DFT results

Si: the Si(001) surface with 3 Cl added and 2 Si removed, structure e0a314 was studied in DFT (r2SCAN), where its total energy change from the initial state equals -0.31 eV.